Simulation summary

NaNbCl6 [P21/c] | HSE06 | calculated single-layer band gap 3.46 eV